At the PBEsol level, beta′-molybdenum trioxide in P2<sub>1</sub>/c, no. 14 (under 4.5 GPa) (remark: doubtful) shows an electron band mass of 0.64 m0.

At the r2SCAN+rVV10 level, Cr<sub>2</sub>S<sub>3</sub>Se in P3m1, no. 156 (remark: doubtful: the gap is so narrow that the bands may be inverted) shows an electron band mass of 1.23 m0.

At the HSE06 level, Cs<sub>2</sub>CdSbH in P2<sub>1</sub>/m, no. 11 shows an electron band mass of 0.37 m0.

According to N12, Ca<sub>2</sub>AuP in R3m, no. 160 has an electron band mass of 0.46 m0.

At the rev-vdW-DF2 level, C<sub>8</sub>H<sub>6</sub>O<sub>4</sub>S<sub>2</sub>W in P-1, no. 2 shows an electron band mass of 3.17 m0.

According to LDA, ScInAl<sub>2</sub>O<sub>6</sub> in P-3m1, no. 164 has an electron band mass of 0.44 m0.

According to PBEsol+U, lithium niobate-type magnesium titanate has an electron band mass of 1.81 m0.

At the r2SCAN level, Pb<sub>3</sub>Cd<sub>2</sub>Se<sub>2</sub>Te<sub>3</sub> in Immm, no. 71 shows an electron band mass of 0.20 m0.

At the r2SCAN level, CdPb2ZnO4 in Imm2 (at 2.5 GPa) (remark: doubtful) shows an electron band mass of 0.26 m0.

At the LDA level, CsCaBi in P4/nmm, no. 129 (under 3 GPa) shows an electron band mass of 0.16 m0.

At the HSE06+D3(BJ) level, C<sub>2</sub>H<sub>10</sub>N<sub>2</sub>O<sub>5</sub> in P2<sub>1</sub>2<sub>1</sub>2, no. 18 (under 8 GPa) shows an electron band mass of 1.43 m0.

According to rev-vdW-DF2, SnGeO<sub>3</sub> in P-31m, no. 162 has an electron band mass of 0.47 m0.